Calculated properties

| Compound | System | Theory | Remark | Result |
|---|---|---|---|---|
| α-cristobalite SiO2(101) with 4.9 single silanols per nm² | Al atom (bonded to 2 C and Cl, and to O of the surface) of intact adsorbed [AlMe2Cl]2, coverage 0.61 per nm² | HSE06 ΔSCF on r²SCAN+rVV10 geometries | not checked against measurements; partly dissociated, with a bond stretched by over 18% | core-level Al 2p3/2 binding-energy shift (relative to Al bonded to 2 C and 2 Cl in gaseous [AlMe2Cl]2) -0.60 eV |
| hydroxyl-covered (0001) face of alpha-Al<sub>2</sub>O<sub>3</sub> bearing 15.3 bridged OH groups per square nanometre | Al atom (bonded to 4 Cl) of intact adsorbed Al2Cl6, areal coverage of 0.73 per square nanometer | r²SCAN ΔSCF on r²SCAN+rVV10 geometries | not checked against measurements; partly dissociated, with a bond stretched by over 18% | Al 2p3/2 BE shift from Al with 4 bonded Cl neighbors in Al<sub>2</sub>Cl<sub>6</sub> vapor -3.86 eV; Al 2p3/2 initial-state shift vs. Al bound to 4 Cl in Al<sub>2</sub>Cl<sub>6</sub>(g) -3.06 eV; screening contribution to the Al 2p3/2 binding energy shift with respect to Al bound to 4 Cl atoms in gaseous Al<sub>2</sub>Cl<sub>6</sub> -0.80 eV |
| hydroxyl-covered wurtzite-type ZnO(0001) bearing 5.6 bridge-bonded OH groups per square nanometer | Al atom (bonded to 3 Cl, and to 2 O of the surface) of intact adsorbed AlCl3, areal coverage of 0.92 per square nanometer | r²SCAN ΔSCF on r²SCAN+rVV10 geometries | not checked against measurements; the slab has an unscreened polarization field; partly dissociated, with a bond stretched by over 18%; at best metastable, as a reacted form is lower; a bond of the surface opens | Al 2p3/2 BE shift from Al with 3 bonded Cl neighbors in AlCl<sub>3</sub> vapor -4.75 eV; Al 2p3/2 initial-state shift vs. Al bound to 3 Cl in AlCl<sub>3</sub>(g) -3.51 eV; screening contribution to the Al 2p3/2 binding energy shift with respect to Al bound to 3 Cl atoms in gaseous AlCl<sub>3</sub> -1.24 eV |
| β-Si3N4(10-10) with 4.5 NH2 and 4.5 NH per nm² | Al atom (bonded to 2 C and Cl, and to N of the surface) of intact adsorbed AlMe2Cl, coverage 0.76 per nm² | PBEsol ΔSCF on r²SCAN+rVV10 geometries | not checked against measurements | Al 2p3/2 binding energy shift relative to Al bonded to 2 C and Cl in gas-phase AlMe2Cl -2.87 eV |
| pristine AlN(10-10) | surface Al atom (bonded to 3 N, and to N of the adsorbate; level with the adsorbate-free surface's top heavy atom; one of 2 alike) beside the adsorbed product of the step N2H4 → NHNH2* + H* (N2H4 dissociates at a bond to H), areal coverage of 1.08 per square nanometer | HSE06 ΔSCF on r²SCAN+rVV10 geometries | its lab check passed, but had no case like this; the product may have lower forms | ΔE<sub>B</sub>(Al 2p3/2) relative to the substrate line 0.31 eV |
| clean (100) surface of germanium with p(2×2) ordering of buckled dimers | Al atom (bonded to O and 2 C, and to Ge of the surface) of intact adsorbed AlMe2(OiPr), areal coverage of 0.78 per square nanometer | PBEsol ΔSCF on r²SCAN+rVV10 geometries | not checked against measurements | Al 2p3/2 binding energy shift vs. gaseous dimethylaluminum isopropoxide (reference Al bonded to O and 2 C) -1.87 eV |
| gaseous aluminium monochloride (AlCl) | Al atom (bonded to Cl), isolated molecule | CCSD(T) with a fixed core hole on r²SCAN+rVV10 geometries | its lab check passed, but lacked some of these elements | Al 2p3/2 BE shift from Al with 3 bonded Cl neighbors in AlCl<sub>3</sub> vapor -0.98 eV |